Simulation summary

Ge-doped rutile TiO₂ (1 Ge replacing Ti in 8 formula units), (001) film at +2% biaxial strain, space group P1, the ideal rutile cell's axes a ≤ b, single domain at 0 K and fixed strain by DFT (PBEsol) (remark: the same calculation in r2SCAN+rVV10 missed its lab check; functionals disagree on whether it's polar; the cell is polar, so this may be a frozen ferroelectric's response; undoped rutile TiO2 comes out much too soft) → through-thickness large-signal dielectric constant κ for a ±1 MV/cm field swing 190, induced polarization along the film normal at E = 1 MV/cm (stiffer bias polarity) 16.28 μC/cm², ESD (1 MV/cm, field normal to film, stiffer sense) 7.43 J/cm³
rutile TiO₂ with 1 Ti replaced by Ga and 1 interstitial hydrogen in a supercell of 16 formula units, lowest-energy arrangement identified, unstressed, P1, a ≤ b in the ideal rutile setting, single-domain constant-strain response at 0 K by DFT (PBEsol) (remark: the same calculation in r2SCAN+rVV10 missed its lab check; the rutile cell can't hold a distortion that may lower it; the cell is polar, so this may be a frozen ferroelectric's response; undoped rutile TiO2 comes out much too soft) → effective k value along c over ±1 MV/cm 292, dielectric polarization induced by a c-axis bias of 1 MV/cm of the stiffer polarity 25.44 μC/cm², dielectric energy density at 1 MV/cm along the stiffer of the ±c directions 10.01 J/cm³, induced polarization at 1 MV/cm in the softer direction along the c axis 26.10 μC/cm², electrostatic energy density stored under a field of 1 MV/cm applied in the softer sense of the c axis 9.62 J/cm³
perovskite SrTiO₃ supercell of 8 formula units with 1 Ti replaced by Al and another 1 by Ta, 0 K clamped monodomain response, lowest-energy atomic arrangement found, zero-stress geometry in Pm, axes apc ≤ bpc ≤ cpc by DFT (PBEsol) (remark: the same calculation in r2SCAN+rVV10 missed its lab check; the cell is polar, so this may be a frozen ferroelectric's response; omits the quantum motion that keeps real SrTiO3 non-polar) → effective k value along c over ±1 MV/cm 157, c-axis induced polarization at E = 1 MV/cm 13.83 μC/cm², energy-storage density W at E = 1 MV/cm (E ∥ c) 4.67 J/cm³
anatase TiO2 with 1 Ca for Ti and 2 F for O in 8 formula units, lowest arrangement found, stress-free, space group P-42m, the ideal anatase cell's axes a ≤ b, single domain at 0 K and fixed strain by DFT-LDA (remark: the same calculation in r2SCAN+rVV10 missed its lab check) → large-signal permittivity along b over ±1 MV/cm 38.7, b-axis polarization induced by an electric field of 1 MV/cm 3.34 μC/cm², b-axis energy storage density (ESD) at 1 MV/cm 1.67 J/cm³